At the TASK level, C_O near the a-HfO2/a-InGaZn4O7 interface (0.2 Å into the amorphous HfO2 from interface 1) (remark: one site in one model; a metastable level in HSE06; the same calculation in HSE06 missed its lab check) shows a thermodynamic charge-state transition energy (-1/-2) measured from the valence band top of amorphous InGaZn4O7 of 1.57 eV.